Calculated properties

compound & space group & case & expt. & method & remark & result \\
\hline
Ca$_{3}$BAsO$_{3}$ & P6$_{3}$/mmc, #194 & - & - & HSE06@PBE & - & theoretical band gap 2.9 eV \\
B2 MnAu & Pm-3m & - & a = 3.255 Å (β, CsCl type) & GGA-PBE & - & lattice constant a 3.205 Å; density 12.71 g/cm³; mean distance to the nearest neighbour 2.776 Å; shortest distance from Mn to its first shell of neighbours 2.776 Å; longest distance from Mn to its first shell of neighbours 2.776 Å \\
Hf$_{4}$ZrW$_{3}$C$_{8}$ & Cm, #8 & - & - & SevenNet-0 (machine-learned potential) & - & lowest optical phonon at the zone centre (negative if imaginary) 35.74 cm⁻¹ \\
MoAg & P21/m & - & - & r²SCAN & - & density of states within about 0.2 eV of the Fermi level 0.492 states/eV per atom \\
Ca$_{2}$PI & R$\bar{3}$m, #166 & +2.4% uniaxial strain along [11-20] & - & WC & doubtful & electron effective mass 0.48 electron masses \\
BaSrZn$_{2}$Ge$_{2}$ & P$\bar{6}$m2, #187 & - & - & GGA-PBE & - & elastic constant C33 70.60 GPa; elastic constant C44 22.56 GPa \\
Cd$_{2}$BiCl & R$\bar{3}$m, #166 & - & - & PET-OMAD-S (machine-learned potential) & without LO-TO splitting & highest zone-center phonon 104 cm⁻¹ \\
Ag$_{3}$Cu$_{2}$NiSn$_{2}$ & Pm, #6 & - & - & GGA-PBE & - & density of states within about 0.2 eV of the Fermi level 0.360 states/eV per atom \\